DFT results

DFT (PBE) gives Cs2CuInBr6 in I4/mmm, tetragonal a lattice constant a of 8.098 Å, a lattice constant c of 10.65 Å, a density of 4.390 g/cm³, a mean distance to the nearest neighbour of 2.827 Å, a shortest distance from Cu to its first shell of neighbours of 2.353 Å and a longest distance from Cu to its first shell of neighbours of 2.353 Å.
r2SCAN meta-GGA predicts that B2 ZnAu in Pm-3m (remark: doubtful) has a mean Fermi velocity of 15.51 10⁵ m/s.
HSE06 hybrid DFT gives NaMgSb in P4/nmm, tetragonal a computed band gap of 1.62 eV.
DFT (PBEsol) gives InAl2 in I4/mmm, tetragonal a formation energy of 0.11 eV/atom.